First-principles data

reactant complex of the gas-phase oxidative addition Rh(acac) + H2O → RhH(acac)(OH), triplet; acac: acetylacetonate
functional: ωB97M-V//ωB97X-D3(BJ)
remark: not checked against measurements; a ground state's spin is unsure
enthalpy relative to the separated reactants at 298 K: -62.6 kJ mol⁻¹

the product complex of the gas-phase ligand exchange IrCl(CO)3 + AlH3 → IrH(CO)3 + AlH2Cl, singlet
functional: PW6B95-D3(BJ)//ωB97X-D3(BJ)
remark: not checked against measurements
enthalpy relative to the separated reactants at 298 K: -216.0 kJ mol⁻¹

product complex for the gas-phase ligand-exchange reaction In(CH₃)₃ + AlH₃ → InH(CH₃)₂ + AlH₂(CH₃), spin multiplicity 1
functional: PW6B95-D3(BJ)//ωB97X-D3(BJ)
remark: not checked against measurements
enthalpy relative to the separated reactants at 298 K: -147.2 kJ mol⁻¹

the reactant complex of the gas-phase ligand exchange SiH3N(CH3)2 + Al(N(CH3)2)3 → SiH2(N(CH3)2)2 + AlH(N(CH3)2)2, singlet
functional: PW6B95-D3(BJ)//ωB97X-D3(BJ)
remark: not checked against measurements
enthalpy relative to the separated reactants at 298 K: -86.1 kJ mol⁻¹

reactant complex of the gas-phase abstraction Rh(cod)Cp + OH → Rh(cyclo[CH2CH2CHCHCH2CHCHCH])Cp + H2O, doublet; cod: 1,5-cyclooctadiene
functional: PBE0-D3(BJ)//ωB97X-D3(BJ)
remark: not checked against measurements
enthalpy relative to the separated reactants at 298 K: -58.0 kJ mol⁻¹

intermediate of the gas-phase abstraction MoO2Br2 + SiH3 → MoO2Br + SiH3Br, doublet, with both the old and the new bonds, off the path
functional: PBE0-D3(BJ)//ωB97X-D3(BJ)
remark: not checked against measurements
enthalpy relative to the separated reactants at 298 K: -91.8 kJ mol⁻¹

reactant complex of the gas-phase reaction Hf(N(CH3)2)4 + SiH(NH2)3 → HfH(N(CH3)2)3 + Si(NH2)3(N(CH3)2), singlet; second reactant: a molecular model of a hydride on nitride; surface modeled: silicon nitride
functional: PBE0-D3(BJ)//ωB97X-D3(BJ)
remark: not checked against measurements
enthalpy relative to the separated reactants at 298 K: -85.6 kJ mol⁻¹

reactant complex of the gas-phase oxidative addition Ru(cymene) + HCl → RuH(cymene)Cl, triplet; cymene: p-cymene
functional: PBE0-D3(BJ)//ωB97X-D3(BJ) (ωB97X-V for some structures)
remark: not checked against measurements
enthalpy relative to the separated reactants at 298 K: -50.1 kJ mol⁻¹

an intermediate of the gas-phase ligand exchange Al(CH3)3 + BH3 → AlH(CH3)2 + BH2CH3, singlet, with both the old and the new bonds
functional: ωB97M-V//ωB97X-D3(BJ)
remark: not checked against measurements
enthalpy relative to the separated reactants at 298 K: -132.9 kJ mol⁻¹

product complex for the gas-phase ligand-exchange reaction ZnCl₂ + AlH₃ → ZnHCl + AlH₂Cl, spin multiplicity 1
functional: PW6B95-D3(BJ)//ωB97X-D3(BJ)
remark: not checked against measurements
enthalpy relative to the separated reactants at 298 K: -165.8 kJ mol⁻¹

pre-reaction complex for the gas-phase abstraction reaction TiI₄ + CH₃ → TiI₃ + CH₃I, S = 1/2
functional: r2SCAN-D4//ωB97X-D3(BJ)
remark: not checked against measurements
enthalpy relative to the separated reactants at 298 K: 2.6 kJ mol⁻¹

reactant-complex minimum on the gas-phase potential energy surface for HfI₄ + C₆H₅OH → Hf(OC₆H₅)I₃ + HI, singlet; second reactant: a molecular model of a phenolic hydroxyl; surface modeled: an oxidised carbon mask, or a resist
functional: r2SCAN-D4//ωB97X-D3(BJ)
remark: not checked against measurements
enthalpy relative to the separated reactants at 298 K: -44.3 kJ mol⁻¹

reactant complex of the gas-phase protolysis WOCl4 + (CH3)3CNH2 → WO((CH3)3CNH)Cl3 + HCl, spin multiplicity 1
functional: ωB97M-V//ωB97X-D3(BJ)
remark: not checked against measurements
enthalpy relative to the separated reactants at 298 K: -102.6 kJ mol⁻¹

intermediate of the gas-phase reaction RuCp2 + SiF(OSiH3)3 → RuCpF + Si(OSiH3)3(cyclo[CHCHCHCHCH]), singlet, with both the old and the new bonds; second reactant: a molecular model of a fluoride; surface modeled: silica
functional: PBE0-D3(BJ)//ωB97X-D3(BJ)
remark: not checked against measurements
enthalpy relative to the separated reactants at 298 K: 224.8 kJ mol⁻¹

the product complex of the gas-phase protolysis GaF3 + HI → GaF2I + HF, singlet
functional: PW6B95-D3(BJ)//ωB97X-D3(BJ)
remark: not checked against measurements
enthalpy relative to the separated reactants at 298 K: -96.0 kJ mol⁻¹

association complex formed by MoI₄ and SiH₂Cl₂ in the gas phase before they exchange ligands to yield MoClI₃ and SiH₂ClI, triplet state
functional: ωB97M-V//ωB97X-D3(BJ)
remark: not checked against measurements
enthalpy relative to the separated reactants at 298 K: -10.8 kJ mol⁻¹

complex formed between Ru(C₆H₆) and Si(NH₂)₄ prior to their gas-phase reaction to RuH(NHSi(NH₂)₃)(C₆H₆), triplet; second reactant: a molecular model of an amino group; surface modeled: silicon nitride
functional: PW6B95-D3(BJ)//ωB97X-D3(BJ) (ωB97X-V for some structures)
remark: not checked against measurements
enthalpy relative to the separated reactants at 298 K: -105.6 kJ mol⁻¹

the product complex of the gas-phase ligand exchange IrF6 + AlH(CH3)2 → IrHF5 + Al(CH3)2F, quartet
functional: ωB97M-V//ωB97X-D3(BJ)
remark: not checked against measurements; strong spin-orbit coupling is left out
enthalpy relative to the separated reactants at 298 K: -528.8 kJ mol⁻¹

reactant complex of the gas-phase reaction Al(CH3CH(CH3)O)(CH3)2 + Si(OCH3)(OSiH3)3 → Al(OSi(OSiH3)3)(CH3CH(CH3)O)(CH3) + C2H6, singlet; second reactant: a molecular model of a methoxy group; surface modeled: silica
functional: ωB97M-V//ωB97X-D3(BJ)
remark: not checked against measurements
enthalpy relative to the separated reactants at 298 K: -104.2 kJ mol⁻¹

intermediate of the gas-phase reaction Hf(CH3O)3Cp + HOSiH2OSiH2OH → Hf(OSiH2OSiH2OH)(CH3O)2Cp + CH3OH, singlet, whose only reacting bonds are the old Hf-O and the old H-O and the new Hf-O and the new H-O, off the path; path: direct proton transfer from the second OH; second reactant: a molecular model of a pair of neighbouring silanols; surface modeled: silica
functional: PBE0-D3(BJ)//ωB97X-D3(BJ)
remark: not checked against measurements
enthalpy relative to the separated reactants at 298 K: -88.0 kJ mol⁻¹

post-reaction complex of the abstraction MoOF₄ + H → MoOF₃ + HF in the gas phase, S = 1/2
functional: r2SCAN-D4//ωB97X-D3(BJ)
remark: not checked against measurements
enthalpy relative to the separated reactants at 298 K: -142.0 kJ mol⁻¹

reactant complex of the gas-phase reaction Al(CH3CH(CH3)O)(CH3)2 + Si(O)(OSiH3)3 → Al(CH3CH(CH3)O)(CH2)(CH3) + Si(OH)(OSiH3)3, doublet; second reactant: a molecular model of a non-bridging oxygen, which is an Si-O radical; surface modeled: silica
functional: ωB97M-V//ωB97X-D3(BJ)
remark: not checked against measurements
enthalpy relative to the separated reactants at 298 K: -280.1 kJ mol⁻¹

reactant adduct in the vapor-phase protolysis step SiHCl₃ + (CH₃)₂NNH₂ → SiHCl₂NHN(CH₃)₂ + HCl, spin multiplicity 1
functional: PW6B95-D3(BJ)//ωB97X-D3(BJ)
remark: not checked against measurements
enthalpy relative to the separated reactants at 298 K: -25.7 kJ mol⁻¹

reactant complex of the gas-phase reaction Al(CH3CH(CH3)O)(CH3)2 + cyclo[NHSiH2NHSiH2] → Al(cyclo[NSiH2NHSiH2])(CH3)2 + CH3CH(CH3)OH, singlet; second reactant: a molecular model of a silazane ring of two Si; surface modeled: silicon nitride
functional: PW6B95-D3(BJ)//ωB97X-D3(BJ)
remark: not checked against measurements; a structure keeps a stray imaginary mode
enthalpy relative to the separated reactants at 298 K: -93.8 kJ mol⁻¹

gas-phase ligand-exchange intermediate (reactants MoCl₄ + BH₃, products MoHCl₃ + BH₂Cl), triplet, both the breaking and the forming bonds present
functional: r2SCAN-D4//ωB97X-D3(BJ)
remark: not checked against measurements
enthalpy relative to the separated reactants at 298 K: -75.3 kJ mol⁻¹

gas-phase association complex of WF₆ and Si(NH₂)₄ preceding formation of W(NHSi(NH₂)₃)F₅ with loss of HF, singlet; second reactant: a molecular model of an amino group; surface modeled: silicon nitride
functional: ωB97M-V//ωB97X-D3(BJ)
remark: not checked against measurements
enthalpy relative to the separated reactants at 298 K: -49.6 kJ mol⁻¹

reactant complex of the gas-phase reaction Al(CH3CH(CH3)O)(CH3)2 + Si(OOH)(OSiH3)3 → Al(OOSi(OSiH3)3)(CH3)2 + CH3CH(CH3)OH, singlet; second reactant: a molecular model of a hydroperoxide; surface modeled: silica
functional: PW6B95-D3(BJ)//ωB97X-D3(BJ)
remark: not checked against measurements
enthalpy relative to the separated reactants at 298 K: -113.6 kJ mol⁻¹

entrance-channel complex of the gas-phase RhCl(CO) + N₂H₄ → Rh(NH₂)₂Cl(CO) oxidative addition, triplet state
functional: PBE0-D3(BJ)//ωB97X-D3(BJ)
remark: not checked against measurements
enthalpy relative to the separated reactants at 298 K: -98.6 kJ mol⁻¹

an intermediate of the gas-phase ligand exchange Ir(acac)(CO)2 + Si2H6 → IrH(CO)2 + CH3C(O)CHC(CH3)OSiH2SiH3, singlet, whose only reacting bonds are the old Ir-O and the new Ir-H; acac: acetylacetonate
functional: PBE0-D3(BJ)//ωB97X-D3(BJ)
remark: not checked against measurements
enthalpy relative to the separated reactants at 298 K: -41.1 kJ mol⁻¹

the reactant complex of the gas-phase abstraction HfI4 + SiH3 → HfI3 + SiH3I, doublet
functional: PW6B95-D3(BJ)//ωB97X-D3(BJ)
remark: not checked against measurements; strong spin-orbit coupling is left out
enthalpy relative to the separated reactants at 298 K: -50.2 kJ mol⁻¹

intermediate of the gas-phase ligand exchange Ni(CH2CHCH2)Cp + Al(CH3)2Cl → NiCpCl + Al(CH2CHCH2)(CH3)2, 2S+1 = 1, both reactant-side and product-side bonds present
functional: r2SCAN-D4//ωB97X-D3(BJ)
remark: not checked against measurements; spin-contaminated
enthalpy relative to the separated reactants at 298 K: -24.9 kJ mol⁻¹

CuCl···SiCl₂ reactant complex on the gas-phase insertion pathway to Cu(SiCl₃), spin multiplicity 1
functional: PW6B95-D3(BJ)//ωB97X-D3(BJ)
remark: not checked against measurements
enthalpy relative to the separated reactants at 298 K: -145.9 kJ mol⁻¹